Simulation summary

formula & space group & case & theory & remark & result \\
\hline
Na3TeF & #221 & +0.5% biaxial strain in the (001) plane & DFT-LDA & - & mean atomic volume 19.3 Å^3/atom \\
Nb3Te2 & #139 & - & r2SCAN+rVV10 & - & N(E) within ~0.2 eV of EF 0.459 states/eV per atom \\
LiPt4PdSb & P4/mmm & - & TM & - & formation energy per atom -0.29 eV atom⁻¹ \\
Co2PtAl3 & #156 & - & SevenNet-0 (machine-learned potential) & - & Hill shear modulus 42.53 GPa; Hill-averaged Young's modulus 115.8 GPa; elastic constant C11 206.2 GPa; elastic constant C12 117.5 GPa; elastic constant C13 90.47 GPa; elastic constant C33 244.7 GPa \\
Na2MoF6 & #162 & - & DFT (PBEsol) & - & formation energy per atom -2.62 eV atom⁻¹ \\
YNiGe2 & Cmcm & - & SG4 & - & N(E) within ~0.2 eV of EF 0.411 states/eV per atom \\
ordered LaAl0.5Ga0.5O3 & #148 & - & QSGW & - & computed band gap 6.89 eV \\
TiAl7 & #225 & +2% biaxial strain in the (001) plane, other dimensions held & DFT-LDA & - & N(E) within ~0.2 eV of EF 0.669 states/eV per atom; strain energy per atom 8.121 meV/atom; average in-plane stress (tensile positive) 4.084 GPa \\
MnFe6Ge6 & #191 & - & SevenNet-l3i5 (machine-learned potential) & - & Hill shear modulus 50.85 GPa; Hill-averaged Young's modulus 135.2 GPa; elastic constant C11 213.4 GPa; elastic constant C12 104.0 GPa; elastic constant C13 72.25 GPa; elastic constant C33 266.7 GPa \\
Pb4GeS4Se & #160 & on the lattice of Sn4GeS4Se & HSE06 hybrid DFT & - & computed band gap 0.36 eV \\
HgGeTe & #156 & - & MS-PBEl & doubtful: it includes the strain energy of another functional's geometry & formation energy per atom -0.02 eV atom⁻¹ \\
Ga4PAsSb2 & Amm2 & - & HSE06 hybrid DFT & - & unit-cell edge length a 4.135 Å; b lattice parameter 8.271 Å; c-axis lattice parameter 11.73 Å; density 5.201 g/cm^3; mean NN distance 2.485 Å; shortest bond length from Ga to its first coordination sphere 2.426 Å \\